First-principles data

Cs3KTl4O4 [P1, triclinic] was studied in DFT (r2SCAN), where its mean interatomic distance between cesium and its 3 nearest neighbouring atoms equals 2.978 Å.